Relaxed structures from a DFT study of the reaction O-TaCl4* + H2O → O-TaCl3(OH)* + HCl (co-reactant's ligand exchange; following O-H* + TaCl5 → O-TaCl4* + HCl; the grafted Ta is bonded to two O of the surface) on hydroxylated monoclinic HfO2(001), with 7.6 bridging OH per nm²

They can include metastable forms, forms that only their symmetry keeps from distorting, and reference structures, such as a clean host or a free molecule. Many lattices were held, and may come from another functional. Learned potentials proposed many of the starting structures, and made any amorphous part.

A slab (4 Cl, 15 H, 32 Hf, 72 O and 1 Ta atoms), relaxed in r2SCAN+rVV10 with the first 36 atoms held:
124
Lattice="10.179 0 0 0 10.3684 0 0 0 27.5" pbc="T T F"
H 3.292 1.962 6
H 8.381 1.962 6.001
H 3.289 7.146 6
H 8.379 7.145 6
O 3.831 1.323 6.473
O 8.92 1.323 6.473
O 3.829 6.508 6.472
O 8.919 6.507 6.472
H 0.565 0.193 6.641
H 5.654 0.192 6.641
H 0.564 5.377 6.64
H 5.653 5.374 6.643
O 4.339 3.886 6.775
O 9.429 3.885 6.775
O 4.34 9.069 6.774
O 9.429 9.069 6.774
O 1.188 0.791 7.1
O 6.277 0.791 7.099
O 1.187 5.975 7.099
O 6.276 5.973 7.1
Hf 2.993 4.966 7.691
Hf 8.083 4.966 7.691
Hf 2.994 10.15 7.691
Hf 8.083 10.15 7.691
Hf 5.069 2.405 7.925
Hf 10.159 2.406 7.924
Hf 5.069 7.59 7.924
Hf 10.158 7.59 7.924
O 1.733 3.438 8.218
O 6.823 3.437 8.218
O 1.733 8.621 8.218
O 6.823 8.621 8.218
O 3.591 1.225 9.029
O 8.681 1.225 9.029
O 3.591 6.409 9.028
O 8.681 6.409 9.028
O 4.031 3.887 9.312
O 9.126 3.887 9.305
O 4.034 9.069 9.305
O 9.125 9.073 9.302
O 5.901 1.648 9.829
O 0.808 1.656 9.833
O 0.812 6.834 9.834
O 5.898 6.832 9.831
Hf 2.46 2.777 10.2
Hf 7.554 2.772 10.195
Hf 2.463 7.961 10.2
Hf 7.553 7.955 10.186
Hf 4.697 0.217 10.648
Hf 9.785 0.219 10.647
Hf 4.695 5.402 10.653
Hf 9.795 5.395 10.653
O 6.391 4.27 10.924
O 6.386 9.447 10.926
O 1.309 9.468 10.919
O 1.306 4.263 10.953
O 3.122 1.331 11.6
O 8.22 1.33 11.59
O 3.122 6.515 11.615
O 8.22 6.51 11.591
O 8.703 9.021 11.848
O 3.617 3.841 11.885
O 8.716 3.84 11.861
O 3.619 9.028 11.867
O 0.359 0.898 12.528
O 5.44 0.894 12.516
O 0.356 6.067 12.53
O 5.446 6.08 12.52
Hf 7.136 4.931 12.806
Hf 2.067 4.955 12.836
Hf 7.139 10.131 12.795
Hf 2.064 10.154 12.794
Hf 9.333 7.56 13.233
Hf 4.276 2.387 13.274
Hf 9.389 2.41 13.269
Hf 4.292 7.576 13.269
O 0.866 8.655 13.532
O 0.895 3.502 13.631
O 5.963 3.457 13.567
O 5.939 8.703 13.607
O 7.806 1.271 14.145
O 2.696 1.284 14.182
O 2.695 6.465 14.228
O 7.775 6.451 14.151
O 8.259 3.935 14.409
O 3.159 9.148 14.437
O 8.254 9.117 14.407
O 3.218 3.964 14.487
O 4.985 1.707 15.239
O 10.078 6.929 15.2
O 4.989 6.952 15.192
O 10.07 1.803 15.253
Hf 1.6 7.998 15.402
Hf 6.766 2.728 15.493
Hf 6.762 7.954 15.541
Hf 1.682 2.766 15.554
Hf 3.727 0.203 15.816
Hf 8.818 0.232 15.754
Hf 8.81 5.392 15.775
Hf 3.79 5.427 15.851
O 5.602 4.385 16.144
O 0.515 9.672 16.121
O 0.43 4.375 16.343
O 5.532 9.556 16.349
H 1.122 10.318 16.569
O 2.324 1.233 16.715
O 7.483 1.306 16.699
O 7.537 6.528 16.696
H 6.135 4.85 16.814
H 1.029 4.981 16.819
O 2.238 6.514 16.783
H 6.146 10.111 16.872
O 2.914 3.868 16.968
O 7.939 3.856 16.958
O 2.853 8.887 17.021
O 8.013 9.066 16.954
H 8.426 3.241 17.515
H 8.502 8.458 17.519
H 2.741 3.913 17.919
Cl 4.807 6.481 18.158
Ta 2.639 7.614 18.426
Cl 0.45 8.282 18.879
Cl 2.076 5.626 19.66
Cl 3.674 8.886 20.04

A slab (4 Cl, 15 H, 32 Hf, 72 O and 1 Ta atoms), relaxed in r2SCAN+rVV10 with the first 36 atoms held:
124
Lattice="10.179 0 0 0 10.3684 0 0 0 27.5" pbc="T T F"
H 3.292 1.962 6
H 8.381 1.962 6.001
H 3.289 7.146 6
H 8.379 7.145 6
O 3.831 1.323 6.473
O 8.92 1.323 6.473
O 3.829 6.508 6.472
O 8.919 6.507 6.472
H 0.565 0.193 6.641
H 5.654 0.192 6.641
H 0.564 5.377 6.64
H 5.653 5.374 6.643
O 4.339 3.886 6.775
O 9.429 3.885 6.775
O 4.34 9.069 6.774
O 9.429 9.069 6.774
O 1.188 0.791 7.1
O 6.277 0.791 7.099
O 1.187 5.975 7.099
O 6.276 5.973 7.1
Hf 2.993 4.966 7.691
Hf 8.083 4.966 7.691
Hf 2.994 10.15 7.691
Hf 8.083 10.15 7.691
Hf 5.069 2.405 7.925
Hf 10.159 2.406 7.924
Hf 5.069 7.59 7.924
Hf 10.158 7.59 7.924
O 1.733 3.438 8.218
O 6.823 3.437 8.218
O 1.733 8.621 8.218
O 6.823 8.621 8.218
O 3.591 1.225 9.029
O 8.681 1.225 9.029
O 3.591 6.409 9.028
O 8.681 6.409 9.028
O 4.036 3.887 9.305
O 9.12 3.888 9.312
O 4.035 9.073 9.301
O 9.123 9.07 9.305
O 0.812 1.648 9.829
O 5.897 1.656 9.833
O 0.808 6.832 9.831
O 5.902 6.834 9.835
Hf 2.465 2.772 10.195
Hf 7.55 2.777 10.2
Hf 2.464 7.955 10.187
Hf 7.553 7.96 10.2
Hf 4.695 0.219 10.647
Hf 9.787 0.217 10.648
Hf 4.705 5.395 10.653
Hf 9.784 5.402 10.654
O 1.301 4.269 10.924
O 1.297 9.447 10.926
O 6.399 9.468 10.919
O 6.396 4.264 10.953
O 3.131 1.33 11.591
O 8.211 1.331 11.6
O 3.13 6.51 11.591
O 8.212 6.515 11.615
O 3.615 9.021 11.847
O 3.627 3.84 11.861
O 8.706 3.841 11.885
O 8.708 9.027 11.866
O 0.35 0.894 12.517
O 5.448 0.898 12.528
O 0.356 6.079 12.52
O 5.446 6.068 12.53
Hf 2.047 4.931 12.806
Hf 7.157 4.955 12.836
Hf 2.05 10.131 12.795
Hf 7.153 10.154 12.794
Hf 4.244 7.56 13.233
Hf 4.299 2.41 13.268
Hf 9.365 2.388 13.275
Hf 9.381 7.576 13.268
O 5.956 8.656 13.532
O 0.874 3.456 13.567
O 5.984 3.503 13.631
O 0.85 8.702 13.606
O 2.717 1.27 14.144
O 7.786 1.284 14.182
O 2.686 6.45 14.151
O 7.784 6.466 14.23
O 3.17 3.935 14.409
O 3.165 9.117 14.406
O 8.25 9.148 14.434
O 8.307 3.964 14.487
O 10.074 1.708 15.239
O 4.989 6.93 15.201
O 10.079 6.951 15.192
O 4.982 1.802 15.252
Hf 6.691 7.999 15.401
Hf 1.677 2.728 15.493
Hf 1.673 7.953 15.541
Hf 6.772 2.766 15.553
Hf 3.73 0.231 15.752
Hf 8.817 0.203 15.815
Hf 3.722 5.391 15.775
Hf 8.88 5.428 15.852
O 0.512 4.385 16.144
O 5.607 9.674 16.12
O 5.522 4.376 16.344
O 0.444 9.557 16.348
H 6.213 10.321 16.567
O 7.416 1.236 16.716
O 2.394 1.305 16.699
O 2.449 6.527 16.695
H 1.046 4.85 16.813
H 6.12 4.98 16.822
O 7.328 6.517 16.787
H 1.061 10.117 16.862
O 2.849 3.855 16.958
O 8.007 3.87 16.968
O 7.945 8.889 17.014
O 2.928 9.064 16.952
H 3.334 3.24 17.516
H 3.415 8.456 17.519
H 7.849 3.895 17.922
Cl 9.901 6.484 18.157
Ta 7.735 7.621 18.426
Cl 5.55 8.298 18.886
Cl 7.176 5.643 19.673
Cl 8.78 8.911 20.02

A slab (4 Cl, 15 H, 32 Hf, 72 O and 1 Ta atoms), relaxed in r2SCAN+rVV10 with the first 36 atoms held:
124
Lattice="10.179 0 0 0 10.3684 0 0 0 27.5" pbc="T T F"
H 3.292 1.962 6
H 8.381 1.962 6.001
H 3.289 7.146 6
H 8.379 7.145 6
O 3.831 1.323 6.473
O 8.92 1.323 6.473
O 3.829 6.508 6.472
O 8.919 6.507 6.472
H 0.565 0.193 6.641
H 5.654 0.192 6.641
H 0.564 5.377 6.64
H 5.653 5.374 6.643
O 4.339 3.886 6.775
O 9.429 3.885 6.775
O 4.34 9.069 6.774
O 9.429 9.069 6.774
O 1.188 0.791 7.1
O 6.277 0.791 7.099
O 1.187 5.975 7.099
O 6.276 5.973 7.1
Hf 2.993 4.966 7.691
Hf 8.083 4.966 7.691
Hf 2.994 10.15 7.691
Hf 8.083 10.15 7.691
Hf 5.069 2.405 7.925
Hf 10.159 2.406 7.924
Hf 5.069 7.59 7.924
Hf 10.158 7.59 7.924
O 1.733 3.438 8.218
O 6.823 3.437 8.218
O 1.733 8.621 8.218
O 6.823 8.621 8.218
O 3.591 1.225 9.029
O 8.681 1.225 9.029
O 3.591 6.409 9.028
O 8.681 6.409 9.028
O 4.032 3.887 9.309
O 9.126 3.885 9.302
O 4.034 9.071 9.307
O 9.126 9.074 9.3
O 0.807 1.658 9.835
O 5.897 1.65 9.835
O 0.81 6.838 9.834
O 5.898 6.834 9.833
Hf 2.461 2.777 10.2
Hf 7.555 2.771 10.193
Hf 2.461 7.965 10.199
Hf 7.554 7.956 10.187
Hf 9.785 0.219 10.646
Hf 4.697 5.4 10.649
Hf 9.795 5.393 10.649
Hf 4.697 0.215 10.656
O 1.31 4.265 10.944
O 6.392 4.271 10.92
O 1.316 9.48 10.916
O 6.388 9.452 10.923
O 3.118 1.333 11.616
O 8.221 1.33 11.589
O 3.124 6.515 11.605
O 8.217 6.506 11.59
O 8.707 9.019 11.842
O 3.621 3.836 11.881
O 8.714 3.838 11.856
O 3.616 9.027 11.872
O 0.36 0.9 12.534
O 5.43 0.88 12.535
O 0.359 6.062 12.516
O 5.437 6.065 12.525
Hf 7.127 4.92 12.805
Hf 2.082 4.976 12.825
Hf 7.143 10.126 12.8
Hf 2.062 10.157 12.799
Hf 9.337 7.548 13.224
Hf 4.268 2.387 13.283
Hf 9.374 2.407 13.261
Hf 4.287 7.57 13.27
O 0.887 8.634 13.5
O 5.966 3.426 13.559
O 0.887 3.523 13.629
O 5.948 8.69 13.596
O 7.825 1.259 14.141
O 7.767 6.443 14.145
O 2.683 1.284 14.23
O 2.716 6.455 14.216
O 8.253 3.927 14.402
O 8.265 9.105 14.396
O 3.176 9.153 14.446
O 3.214 3.968 14.47
O 10.072 6.906 15.176
O 4.996 6.965 15.198
O 4.963 1.701 15.275
O 10.076 1.835 15.251
Hf 1.524 8.086 15.434
Hf 6.783 2.693 15.5
Hf 1.648 2.832 15.499
Hf 6.779 7.949 15.531
Hf 3.752 0.157 15.814
Hf 8.897 0.179 15.754
Hf 8.799 5.388 15.764
Hf 3.787 5.454 15.838
O 5.599 4.376 16.112
O 0.52 9.661 16.072
O 0.437 4.407 16.339
O 5.561 9.589 16.308
O 7.496 1.261 16.683
O 7.529 6.513 16.693
H 6.201 10.209 16.734
H 1.534 0.519 16.818
O 2.245 1.221 16.801
H 6.129 4.848 16.78
H 1.031 5.036 16.792
O 2.245 6.558 16.776
O 2.91 3.84 16.93
O 7.946 3.831 16.946
O 8.02 9.042 16.948
O 2.917 8.935 17.061
H 8.421 3.227 17.523
H 8.504 8.428 17.512
H 2.719 3.902 17.878
Cl 4.809 6.456 18.151
Ta 2.659 7.627 18.43
Cl 0.482 8.328 18.874
Cl 2.061 5.625 19.633
Cl 3.702 8.831 20.091

A slab (4 Cl, 15 H, 32 Hf, 72 O and 1 Ta atoms), relaxed in r2SCAN+rVV10 with the first 36 atoms held:
124
Lattice="10.179 0 0 0 10.3684 0 0 0 27.5" pbc="T T F"
H 3.292 1.962 6
H 8.381 1.962 6.001
H 3.289 7.146 6
H 8.379 7.145 6
O 3.831 1.323 6.473
O 8.92 1.324 6.473
O 3.829 6.508 6.472
O 8.919 6.507 6.472
H 0.565 0.193 6.641
H 5.654 0.192 6.641
H 0.564 5.377 6.64
H 5.653 5.374 6.643
O 4.339 3.886 6.775
O 9.429 3.885 6.775
O 4.34 9.07 6.774
O 9.429 9.07 6.774
O 1.188 0.791 7.1
O 6.277 0.791 7.099
O 1.187 5.975 7.099
O 6.276 5.973 7.1
Hf 2.993 4.966 7.691
Hf 8.083 4.966 7.691
Hf 2.994 10.15 7.691
Hf 8.083 10.15 7.691
Hf 5.069 2.406 7.925
Hf 10.158 2.406 7.924
Hf 5.069 7.59 7.924
Hf 10.158 7.59 7.924
O 1.733 3.438 8.218
O 6.823 3.437 8.218
O 1.733 8.621 8.218
O 6.823 8.621 8.218
O 3.591 1.225 9.029
O 8.681 1.225 9.029
O 3.592 6.409 9.028
O 8.681 6.409 9.028
O 4.037 3.887 9.305
O 9.12 3.888 9.312
O 4.036 9.073 9.301
O 9.123 9.07 9.305
O 0.812 1.648 9.828
O 5.897 1.656 9.833
O 0.808 6.832 9.83
O 5.902 6.834 9.835
Hf 2.465 2.772 10.195
Hf 7.55 2.776 10.2
Hf 2.464 7.955 10.187
Hf 7.553 7.96 10.2
Hf 4.695 0.219 10.647
Hf 9.787 0.217 10.647
Hf 4.706 5.395 10.652
Hf 9.784 5.401 10.654
O 1.302 4.27 10.924
O 1.298 9.447 10.925
O 6.399 9.468 10.918
O 6.396 4.264 10.952
O 3.131 1.33 11.591
O 8.211 1.33 11.599
O 3.13 6.51 11.591
O 8.212 6.515 11.615
O 3.615 9.021 11.848
O 3.627 3.839 11.861
O 8.706 3.841 11.885
O 8.708 9.027 11.867
O 0.351 0.893 12.516
O 5.449 0.899 12.527
O 0.356 6.078 12.521
O 5.446 6.068 12.53
Hf 2.047 4.93 12.806
Hf 7.157 4.955 12.836
Hf 2.05 10.13 12.795
Hf 7.153 10.153 12.794
Hf 4.244 7.559 13.233
Hf 4.299 2.41 13.268
Hf 9.365 2.387 13.274
Hf 9.382 7.576 13.269
O 5.956 8.655 13.532
O 0.875 3.455 13.566
O 5.985 3.502 13.63
O 0.85 8.702 13.606
O 2.717 1.27 14.145
O 7.786 1.284 14.182
O 2.685 6.45 14.151
O 7.784 6.465 14.229
O 3.17 3.935 14.409
O 3.165 9.117 14.407
O 8.249 9.147 14.437
O 8.308 3.964 14.487
O 10.075 1.706 15.238
O 4.989 6.929 15.2
O 10.079 6.952 15.193
O 4.982 1.802 15.252
Hf 6.69 7.998 15.401
Hf 1.677 2.727 15.493
Hf 1.673 7.953 15.542
Hf 6.772 2.766 15.553
Hf 3.73 0.231 15.753
Hf 8.817 0.203 15.815
Hf 3.721 5.391 15.775
Hf 8.879 5.427 15.852
O 0.511 4.384 16.141
O 5.606 9.671 16.121
O 5.52 4.375 16.343
O 0.443 9.556 16.349
H 6.212 10.316 16.571
O 7.415 1.234 16.715
O 2.394 1.306 16.699
O 2.448 6.528 16.696
H 1.045 4.848 16.811
H 6.118 4.979 16.822
O 7.327 6.516 16.785
H 1.058 10.114 16.868
O 2.848 3.856 16.959
O 8.003 3.868 16.968
O 7.944 8.889 17.021
O 2.927 9.065 16.953
H 3.33 3.241 17.518
H 3.415 8.458 17.52
H 7.833 3.907 17.919
Cl 9.893 6.47 18.159
Ta 7.729 7.618 18.428
Cl 5.55 8.308 18.897
Cl 7.15 5.633 19.659
Cl 8.786 8.877 20.038

A slab (4 Cl, 15 H, 32 Hf, 72 O and 1 Ta atoms), relaxed in r2SCAN+rVV10 with the first 36 atoms held:
124
Lattice="10.179 0 0 0 10.3684 0 0 0 30" pbc="T T F"
H 3.292 1.962 6
H 8.381 1.962 6.001
H 3.289 7.146 6
H 8.379 7.145 6
O 3.831 1.323 6.473
O 8.92 1.324 6.473
O 3.829 6.508 6.472
O 8.919 6.507 6.472
H 0.565 0.193 6.641
H 5.654 0.192 6.641
H 0.564 5.377 6.64
H 5.653 5.374 6.643
O 4.339 3.886 6.775
O 9.429 3.885 6.775
O 4.34 9.07 6.774
O 9.429 9.07 6.774
O 1.188 0.791 7.1
O 6.277 0.791 7.099
O 1.187 5.975 7.099
O 6.276 5.973 7.1
Hf 2.993 4.966 7.691
Hf 8.083 4.966 7.691
Hf 2.994 10.15 7.691
Hf 8.083 10.15 7.691
Hf 5.069 2.406 7.925
Hf 10.158 2.406 7.924
Hf 5.069 7.59 7.924
Hf 10.158 7.59 7.924
O 1.733 3.438 8.218
O 6.823 3.437 8.218
O 1.733 8.621 8.218
O 6.823 8.621 8.218
O 3.591 1.225 9.029
O 8.681 1.225 9.029
O 3.592 6.409 9.028
O 8.681 6.409 9.028
O 4.037 3.887 9.305
O 9.12 3.887 9.312
O 4.036 9.073 9.301
O 9.123 9.07 9.305
O 0.812 1.648 9.828
O 5.897 1.656 9.833
O 0.808 6.832 9.831
O 5.902 6.834 9.835
Hf 2.465 2.772 10.195
Hf 7.55 2.776 10.2
Hf 2.464 7.955 10.187
Hf 7.553 7.96 10.201
Hf 4.695 0.219 10.647
Hf 9.788 0.217 10.647
Hf 4.706 5.395 10.652
Hf 9.785 5.401 10.653
O 1.302 4.27 10.924
O 1.298 9.447 10.925
O 6.399 9.468 10.918
O 6.396 4.264 10.952
O 3.131 1.329 11.59
O 8.211 1.33 11.6
O 3.13 6.509 11.591
O 8.212 6.515 11.615
O 3.616 9.02 11.847
O 3.628 3.839 11.861
O 8.707 3.84 11.885
O 8.708 9.027 11.866
O 0.35 0.893 12.517
O 5.448 0.898 12.528
O 0.356 6.078 12.521
O 5.446 6.067 12.53
Hf 2.047 4.93 12.805
Hf 7.158 4.955 12.836
Hf 2.051 10.13 12.795
Hf 7.154 10.154 12.794
Hf 4.245 7.559 13.232
Hf 4.3 2.41 13.268
Hf 9.366 2.387 13.274
Hf 9.382 7.576 13.268
O 5.957 8.654 13.532
O 0.876 3.454 13.566
O 5.986 3.502 13.63
O 0.852 8.7 13.604
O 2.718 1.27 14.144
O 7.786 1.284 14.182
O 2.686 6.45 14.15
O 7.785 6.465 14.229
O 3.171 3.935 14.408
O 3.166 9.117 14.405
O 8.25 9.148 14.435
O 8.309 3.964 14.487
O 10.074 1.707 15.24
O 4.989 6.93 15.2
O 10.078 6.953 15.193
O 4.982 1.803 15.254
Hf 6.691 7.997 15.401
Hf 1.677 2.726 15.492
Hf 1.674 7.953 15.54
Hf 6.773 2.766 15.554
Hf 3.731 0.231 15.752
Hf 8.817 0.203 15.815
Hf 3.722 5.391 15.774
Hf 8.881 5.427 15.852
O 0.514 4.386 16.14
O 5.608 9.672 16.118
O 5.522 4.377 16.341
O 0.445 9.559 16.345
H 6.213 10.319 16.568
O 7.415 1.234 16.716
O 2.391 1.301 16.698
O 2.446 6.525 16.695
H 1.051 4.856 16.804
H 6.12 4.983 16.817
O 7.326 6.514 16.785
O 2.93 9.062 16.949
H 1.061 10.124 16.856
O 2.852 3.853 16.955
O 8.005 3.868 16.968
O 7.945 8.888 17.019
H 3.335 3.24 17.517
H 3.416 8.457 17.519
H 7.836 3.904 17.92
Cl 9.893 6.475 18.159
Ta 7.729 7.617 18.427
Cl 5.545 8.299 18.884
Cl 7.16 5.638 19.668
Cl 8.772 8.886 20.038

A slab (4 Cl, 17 H, 32 Hf, 73 O and 1 Ta atoms), relaxed in r2SCAN+rVV10 with the first 36 atoms held:
127
Lattice="10.179 0 0 0 10.3684 0 0 0 30" pbc="T T F"
H 3.292 1.962 6
H 8.381 1.962 6.001
H 3.289 7.146 6
H 8.379 7.145 6
O 3.831 1.323 6.473
O 8.92 1.324 6.473
O 3.829 6.508 6.472
O 8.919 6.507 6.472
H 0.565 0.193 6.641
H 5.654 0.192 6.641
H 0.564 5.377 6.64
H 5.653 5.374 6.643
O 4.339 3.886 6.775
O 9.429 3.885 6.775
O 4.34 9.07 6.774
O 9.429 9.07 6.774
O 1.188 0.791 7.1
O 6.277 0.791 7.099
O 1.187 5.975 7.099
O 6.276 5.973 7.1
Hf 2.993 4.966 7.691
Hf 8.083 4.966 7.691
Hf 2.994 10.15 7.691
Hf 8.083 10.15 7.691
Hf 5.069 2.406 7.925
Hf 10.158 2.406 7.924
Hf 5.069 7.59 7.924
Hf 10.158 7.59 7.924
O 1.733 3.438 8.218
O 6.823 3.437 8.218
O 1.733 8.621 8.218
O 6.823 8.621 8.218
O 3.591 1.225 9.029
O 8.681 1.225 9.029
O 3.592 6.409 9.028
O 8.681 6.409 9.028
O 4.037 3.887 9.305
O 9.121 3.887 9.311
O 4.036 9.073 9.301
O 9.123 9.07 9.306
O 0.812 1.648 9.829
O 5.897 1.656 9.834
O 0.808 6.832 9.831
O 5.902 6.834 9.836
Hf 2.465 2.771 10.195
Hf 7.551 2.776 10.199
Hf 2.464 7.954 10.186
Hf 7.554 7.96 10.2
Hf 4.696 0.218 10.647
Hf 9.787 0.216 10.648
Hf 4.706 5.394 10.652
Hf 9.785 5.401 10.653
O 1.303 4.27 10.924
O 1.298 9.447 10.925
O 6.4 9.468 10.918
O 6.397 4.264 10.951
O 3.132 1.329 11.591
O 8.212 1.329 11.6
O 3.131 6.509 11.591
O 8.213 6.514 11.614
O 3.616 9.019 11.846
O 3.628 3.838 11.86
O 8.708 3.839 11.883
O 8.709 9.026 11.867
O 0.351 0.891 12.517
O 5.448 0.895 12.529
O 0.356 6.076 12.522
O 5.446 6.065 12.53
Hf 2.048 4.93 12.806
Hf 7.159 4.954 12.835
Hf 2.051 10.13 12.794
Hf 7.154 10.151 12.795
Hf 4.245 7.558 13.231
Hf 4.301 2.409 13.267
Hf 9.367 2.387 13.273
Hf 9.382 7.575 13.268
O 5.959 8.651 13.531
O 0.878 3.452 13.565
O 5.988 3.498 13.627
O 0.852 8.699 13.604
O 2.718 1.269 14.145
O 7.788 1.282 14.181
O 2.687 6.45 14.151
O 7.786 6.464 14.227
O 3.173 3.935 14.408
O 3.168 9.117 14.403
O 8.25 9.145 14.437
O 8.31 3.963 14.483
O 10.075 1.71 15.242
O 4.989 6.929 15.2
O 10.078 6.953 15.194
O 4.982 1.803 15.253
Hf 6.691 7.993 15.403
Hf 1.68 2.726 15.493
Hf 1.675 7.952 15.539
Hf 6.775 2.763 15.55
Hf 3.732 0.229 15.751
Hf 8.82 0.203 15.813
Hf 3.724 5.39 15.776
Hf 8.883 5.424 15.849
O 0.519 4.389 16.139
O 5.612 9.675 16.113
O 5.526 4.375 16.338
O 0.447 9.559 16.343
H 6.218 10.325 16.557
O 7.415 1.231 16.713
O 2.394 1.301 16.698
O 2.442 6.52 16.694
H 1.06 4.872 16.791
H 6.127 4.982 16.809
O 7.332 6.506 16.78
H 1.064 10.127 16.849
O 2.929 9.06 16.945
O 2.857 3.852 16.957
O 8.011 3.859 16.961
O 7.948 8.887 17.022
H 3.34 3.233 17.511
H 3.411 8.456 17.522
H 7.854 3.88 17.915
Cl 9.891 6.473 18.161
Ta 7.732 7.617 18.422
Cl 5.52 8.223 18.832
Cl 7.182 5.61 19.68
Cl 8.73 8.871 20.056
H 6.37 6.925 21.647
O 6.078 7.641 22.223
H 5.133 7.494 22.319

A slab (4 Cl, 17 H, 32 Hf, 73 O and 1 Ta atoms), relaxed in r2SCAN+rVV10 with the first 36 atoms held:
127
Lattice="10.179 0 0 0 10.3684 0 0 0 30" pbc="T T F"
H 3.292 1.962 6
H 8.381 1.962 6.001
H 3.289 7.146 6
H 8.379 7.145 6
O 3.831 1.323 6.473
O 8.92 1.324 6.473
O 3.829 6.508 6.472
O 8.919 6.507 6.472
H 0.565 0.193 6.641
H 5.654 0.192 6.641
H 0.564 5.377 6.64
H 5.653 5.374 6.643
O 4.339 3.886 6.775
O 9.429 3.885 6.775
O 4.34 9.07 6.774
O 9.429 9.07 6.774
O 1.188 0.791 7.1
O 6.277 0.791 7.099
O 1.187 5.975 7.099
O 6.276 5.973 7.1
Hf 2.993 4.966 7.691
Hf 8.083 4.966 7.691
Hf 2.994 10.15 7.691
Hf 8.083 10.15 7.691
Hf 5.069 2.406 7.925
Hf 10.158 2.406 7.924
Hf 5.069 7.59 7.924
Hf 10.158 7.59 7.924
O 1.733 3.438 8.218
O 6.823 3.437 8.218
O 1.733 8.621 8.218
O 6.823 8.621 8.218
O 3.591 1.225 9.029
O 8.681 1.225 9.029
O 3.592 6.409 9.028
O 8.681 6.409 9.028
O 4.037 3.887 9.305
O 9.12 3.888 9.312
O 4.036 9.072 9.3
O 9.124 9.07 9.304
O 0.81 1.652 9.832
O 5.898 1.655 9.829
O 0.806 6.835 9.836
O 5.903 6.832 9.834
Hf 2.465 2.773 10.196
Hf 7.55 2.776 10.199
Hf 2.465 7.955 10.187
Hf 7.554 7.958 10.199
Hf 4.696 0.219 10.646
Hf 9.789 0.215 10.647
Hf 4.705 5.395 10.653
Hf 9.785 5.401 10.656
O 1.304 4.274 10.921
O 1.303 9.453 10.919
O 6.4 9.467 10.915
O 6.393 4.26 10.954
O 3.129 1.327 11.592
O 8.214 1.33 11.596
O 3.13 6.51 11.592
O 8.211 6.513 11.617
O 3.617 9.019 11.846
O 3.627 3.837 11.861
O 8.706 3.838 11.883
O 8.71 9.02 11.861
O 0.344 0.88 12.524
O 5.454 0.906 12.517
O 0.35 6.066 12.532
O 5.448 6.073 12.528
Hf 2.049 4.928 12.807
Hf 7.155 4.952 12.836
Hf 2.05 10.128 12.795
Hf 7.159 10.157 12.787
Hf 4.247 7.562 13.233
Hf 4.294 2.402 13.269
Hf 9.37 2.39 13.274
Hf 9.377 7.573 13.272
O 5.951 8.669 13.532
O 0.887 3.443 13.556
O 5.971 3.511 13.636
O 0.861 8.675 13.585
O 2.708 1.267 14.148
O 7.789 1.285 14.177
O 2.693 6.447 14.151
O 7.777 6.461 14.232
O 3.175 3.934 14.415
O 3.167 9.116 14.405
O 8.256 9.156 14.419
O 8.306 3.964 14.479
O 10.069 1.731 15.25
O 4.987 1.774 15.234
O 4.993 6.928 15.211
O 10.069 6.96 15.218
Hf 6.696 8.008 15.393
Hf 1.677 2.732 15.499
Hf 6.767 2.764 15.545
Hf 1.675 7.945 15.523
Hf 3.721 0.228 15.759
Hf 8.814 0.217 15.814
Hf 3.725 5.39 15.779
Hf 8.869 5.421 15.852
O 0.518 4.41 16.117
O 5.577 9.641 16.165
O 0.46 9.556 16.279
O 5.507 4.346 16.353
H 6.188 10.287 16.602
O 7.4 1.239 16.706
O 2.414 1.324 16.71
H 1.071 4.921 16.737
O 2.429 6.513 16.695
O 7.414 6.604 16.802
H 1.022 10.044 16.909
O 2.837 3.867 16.971
O 7.997 3.864 16.958
H 6.004 4.823 17.043
O 7.933 8.916 16.953
O 2.908 9.055 16.959
H 3.337 3.228 17.487
H 3.387 8.443 17.527
H 7.802 3.93 17.904
Cl 9.819 6.26 18.309
Ta 7.858 7.703 18.42
Cl 5.896 8.744 19.164
Cl 6.588 5.597 19.263
Cl 9.387 9.392 19.276
O 8.194 7.349 20.643
H 7.448 6.853 21.018
H 8.341 8.178 21.119
